{"compound": "MgNiAl5", "space_group": "P2/m", "method": "r2SCAN meta-GGA", "formation energy per atom [eV atom⁻¹]": -0.20}
{"compound": "YBiO", "space_group": "P-1", "method": "r2SCAN+rVV10", "formation energy per atom [eV atom⁻¹]": -2.43}
{"compound": "PtRh2Se5", "space_group": "P-1", "method": "r2SCAN+rVV10", "formation energy per atom [eV atom⁻¹]": -0.47}
{"compound": "Cu5Sc6VO13", "space_group": "Pmm2", "method": "r2SCAN+U", "formation energy per atom [eV atom⁻¹]": -2.77}